formula; symmetry; system; method; remark; result
wurtzite AlN; P63mc; Ca on Al's site next to Si on Al's site, charge 0; r2SCAN; such values missed their lab check; "initial-state ΔBE(N 1s) vs. defect-free crystal (single atom at r = 1.2 Å from defect center) -0.15 eV; initial-state ΔBE(N 1s) vs. defect-free crystal (single atom at r = 2.3 Å from defect center) 0.89 eV; initial-state ΔBE(N 1s) vs. defect-free crystal (single atom at r = 2.4 Å from defect center) 0.82 eV; N 1s binding energy shift from the defect-free crystal in the initial-state approximation, for one atom 2.7 Å from the defect centre (lower value of 2 site types at this distance) -1.03 eV; initial-state ΔEB(N 1s) w.r.t. perfect crystal (one atom at r = 2.7 Å from defect center, higher-valued of 2 site types at this r) -0.73 eV; initial-state ΔBE(N 1s) vs. defect-free crystal (single atom at r = 3.2 Å from defect center) 0.69 eV"
free-standing (0001) film of 4 cation layers cut from hexagonal (P-3m1) La2O3; -; 2×2 slab with NH3 adsorbed on both sides, 3 per 53 Å² on each, indexed to a 3.9 × 3.9 × 6.1 Å cell; one-shot HSE06 on r2SCAN+rVV10 orbitals and geometries; "not checked against measurements; sensitive to the arrangement of H; the k-mesh can miss a band edge"; electron affinity measured from the bulk EC to the mean of the two surface vacuum levels -0.91 eV
amorphous 1:4:1 indium-gallium-zinc oxide; -; "Ga atom (bonded to 4 O; 2.63 Å from the defect) at an O vacancy (charge 0; the missing O was bonded to 2 Ga and 1 Zn; nearest metals Ga at 1.6 Å, Zn at 1.7 Å, Ga at 2.2 Å, Ga at 2.6 Å and In at 3.3 Å)"; r2SCAN; "such values missed their lab check; a learned potential made the glass"; "⁷¹Ga C_Q -17.6 MHz; EFG asymmetry parameter η 0.87"
α-cristobalite SiO2(101) surface with a single-silanol density of 4.9 nm⁻²; -; "reaction O-H* + Fe(iPr-amd)2 → O-Fe(iPr-amd)* + HiPr-amd (first ligand exchange; iPr-amd = N,N'-diisopropylacetamidinato), surface cell area 1.63 nm²"; transition-state theory on rev-vdW-DF2//r2SCAN+rVV10; "r2SCAN+rVV10 missed its lab check on barriers; the products lie above the transition state"; "log10(k/s⁻¹) from the adsorbed state at 100 °C 10.1; log10(k/s⁻¹) from the adsorbed state at 200 °C 10.6; log10(k/s⁻¹) from the adsorbed state at 300 °C 10.9; log10(k/s⁻¹) from the adsorbed state at 400 °C 11.2"
monoclinic ZrO2; P21/c; Ag on Zr's site, charge -2, spin 1/2, about C1 symmetry, nucleus: O with 3 Zr at 2.09 to 2.22 Å and 1 Ag at 2.12 Å, 2.12 Å from the atom with the most spin; DD-PBE0 on HSE06 geometries; -; "a_iso(¹⁷O) -39.5 MHz; ¹⁷O anisotropic HFCC A_aniso (A∥ = A_iso + 2A_aniso) -14.0 MHz; ¹⁷O quadrupole coupling constant -1.67 MHz; spin density integrated over the atom's Voronoi cell 0.081 electrons"
bare amorphous Al2O3; -; one impact of a neutral 50 eV Ar atom, incident along the normal, on a line that passes 0.79 Å from O 0.6 Å below the top and 0.88 Å from Al 1.2 Å below the top, slab at 0 K, depths below the host's highest atom, negative above it; r2SCAN molecular dynamics; "one trajectory, not a mean; a learned potential made the glass"; substrate kinetic energy Ek at 198.9 fs 16.61 eV
amorphous indium gallium oxide with an atomic In:Ga ratio of 1:2; -; "O atom (bonded to 3 Ga; 3.12 Å from the defect) at interstitial H (charge +1; as a hydroxyl; nearest metals Ga at 2.5 Å, Ga at 2.7 Å, Ga at 2.7 Å, In at 2.7 Å and Ga at 3.3 Å)"; r2SCAN; "such values missed their lab check; a learned potential made the glass"; "electric quadrupole coupling constant C_Q of the O-17 nucleus 6.53 MHz; EFG asymmetry parameter η 0.21"
a-ZrO2 on a-Al2O3; -; "Al atom (bonded to 1 H at 1.64 Å and 4 O at 1.82 to 1.92 Å; bonded to the added H; 2.5 Å into the amorphous Al2O3 from the interface) at interstitial H (charge -1; 3.1 Å into the amorphous Al2O3 from the interface) in a stack"; PBEsol ΔSCF on HSE06 geometries; "atoms' shifts narrowly missed their lab check; one small model of the interface; includes a wider rearrangement of the stack; the frozen core made Al's shifts 12% off in test molecules"; "Al 2p binding energy shift relative to the average inside the defect-free amorphous Al2O3 -0.84 eV; initial-state (IS) core-level shift ΔEIS of Al 2p, with the mean binding energy inside the defect-free amorphous Al2O3 taken as zero -0.53 eV; final-state term in ΔEB(Al 2p), taking the interior mean of the defect-free amorphous Al2O3 as zero -0.31 eV"